Simulation summary

According to HISS, a substitutional La impurity at the Hf site (LaHf) in HZO [Pc] (total magnetic moment 1 μB for q = 0 and 0 μB for q = -1) (remark: the same atoms are lower as another defect) has a mass-weighted lattice relaxation ΔQ between the 0 and -1 charge states of 3.42 amu^½ Å and a ΔR_max between charge states 0 and -1 of 0.19 Å. At the r2SCAN meta-GGA level, interstitial Ta (Taᵢ) in corundum (alumina) (total magnetic moment 2 μB for q = +1 and 1 μB for q = 0) shows a mass-weighted lattice relaxation ΔQ between the +1 and 0 charge states of 4.63 amu^½ Å and a ΔR_max between charge states +1 and 0 of 0.55 Å. At the DD-r²SCAN level, a substitutional Ca impurity at the Y site (CaY) in C-type yttrium oxide (Y site surrounded by 6 O atoms averaging 2.28 Å away, m_tot(q = 0) = 1 μB, m_tot(q = -1) = 0 μB) (remark: the same atoms are lower as another defect) shows a mass-weighted lattice relaxation ΔQ between the 0 and -1 charge states of 2.85 amu^½ Å and a ΔR_max between charge states 0 and -1 of 0.16 Å. According to r2SCAN meta-GGA, a substitutional Mo impurity at the Sn site (MoSn) in rutile tin dioxide [P4₂/mnm] (total magnetic moment 1 μB for q = +1 and 2 μB for q = 0) (remark: one charge would lose its carrier to a band) has a mass-weighted lattice relaxation ΔQ between the +1 and 0 charge states of 1.03 amu^½ Å and a ΔR_max between charge states +1 and 0 of 0.07 Å. According to HISS, Li on Mg's site in MgO [Fm-3m] (net spin 1 μB at charge 0 and 0 μB at charge -1) has a mass-weighted lattice relaxation ΔQ between the 0 and -1 charge states of 1.53 amu^½ Å and a ΔR_max between charge states 0 and -1 of 0.22 Å. At the DD-r²SCAN level, Mg on Si's site next to interstitial F in 4H-SiC [P63mc] (on the quasi-cubic site of Si, net spin 1 μB at charge 0 and 0 μB at charge -1) shows a mass-weighted lattice relaxation ΔQ between the 0 and -1 charge states of 2.90 amu^½ Å and a ΔR_max between charge states 0 and -1 of 0.60 Å. According to HSE06 hybrid DFT, Hf on In's site next to interstitial F in InGaZnO4 [P2/m] (with its cations ordered, on the In site with 6 O neighbours at a mean 2.19 Å, net spin 1 μB at charge +1 and 0 μB at charge 0, in a metastable form at charge +1) has a mass-weighted lattice relaxation ΔQ between the +1 and 0 charge states of 6.49 amu^½ Å and a ΔR_max between charge states +1 and 0 of 0.53 Å. According to r2SCAN meta-GGA, Zr on Si's site next to interstitial O in alpha-quartz SiO2 [P3221] (net spin 1 μB at charge -1 and 0 μB at charge -2, in a metastable form at charge -1) has a mass-weighted lattice relaxation ΔQ between the -1 and -2 charge states of 3.75 amu^½ Å and a ΔR_max between charge states -1 and -2 of 0.52 Å. According to DD-r²SCAN, interstitial O next to interstitial O in β-Si3N4 [P63/m] (net spin 0 μB at charge 0 and 1 μB at charge -1, in a metastable form at charge -1) has a mass-weighted lattice relaxation ΔQ between the 0 and -1 charge states of 2.52 amu^½ Å and a ΔR_max between charge states 0 and -1 of 0.39 Å. At the HSE06 hybrid DFT level, zinc on the silicon site near the interface of a-SiO₂ on a-InGaZnO₄ (within a-SiO₂, 2.1 Å beyond interface 2, first shell of 4 O) (remark: one site in one model; includes a wider rearrangement of the stack; involves a charge at which the stack's own anions bond to each other; not converged with the cell's size; this method missed its lab check; includes rebonding) shows a 1D configuration coordinate offset ΔQ, charge states 0/-2 of 30.7 amu^½ Å. At the HSE06 hybrid DFT level, an H interstitial near where Al₂O₃ meets the (110) face of In₀.₅Ga₀.₅As (0.1 Å into the In0.5Ga0.5As from interface 2, the lower (110) face of In0.5Ga0.5As against Al2O3, bonded to 1 As at charge +1, bonded to 1 Ga at charge -1) (remark: one site in one model; one charge is only metastable; its depth differs with its charge; this method missed its lab check; includes rebonding) shows a 1D configuration coordinate offset ΔQ, charge states +1/-1 of 10.6 amu^½ Å. According to r2SCAN meta-GGA, a substitutional Mg impurity at the Zr site (MgZr) in m-zirconia (total magnetic moment 0 μB for q = 0 and 1 μB for q = -1) (remark: one charge is never the lowest (negative U)) has a mass-weighted lattice relaxation ΔQ between the 0 and -1 charge states of 5.28 amu^½ Å and a ΔR_max between charge states 0 and -1 of 0.80 Å. According to HSE06 hybrid DFT, hafnium on the indium site near the interface of a-HfO₂ on a-In₂O₃ (within a-In₂O₃, 3.0 Å beyond interface 1, first shell of 6 O) (remark: one site in one model; a metastable level; the glass itself may hold the carrier; includes a wider rearrangement of the stack; involves a charge at which the stack's own anions bond to each other; not converged with the cell's size; includes rebonding) has a 1D configuration coordinate offset ΔQ, charge states +3/+2 of 24.0 amu^½ Å. According to HISS, a substitutional Se impurity at the O site (SeO) in bixbyite indium oxide [Ia-3] (total magnetic moment 0 μB for q = +4 and 1 μB for q = +3) (remark: it has rearranged away from the named sites; one charge is never the lowest (negative U)) has a mass-weighted lattice relaxation ΔQ between the +4 and +3 charge states of 5.76 amu^½ Å and a ΔR_max between charge states +4 and +3 of 0.41 Å. At the HSE06+D3(BJ) level, V_O near the a-SiO₂/1L-MoS₂ interface (within a-SiO₂, 3.2 Å beyond interface 2, first shell of 2 Si) (remark: one site in one model; one charge is only metastable; not converged with the cell's size; this method missed its lab check; includes rebonding) shows a 1D configuration coordinate offset ΔQ, charge states +2/0 of 17.1 amu^½ Å. According to HSE06 hybrid DFT, the arsenic vacancy near the interface between HfO₂ and Ga-terminated GaAs(001) (IF 1, upper cation-terminated (001) GaAs face against HfO₂, depth 7.6 Å in GaAs, NN: 4 Ga) (remark: one site in one model; the defect moves or rebonds away from this site; this method missed its lab check; includes rebonding) has a 1D configuration coordinate offset ΔQ, charge states -1/-3 of 22.8 amu^½ Å.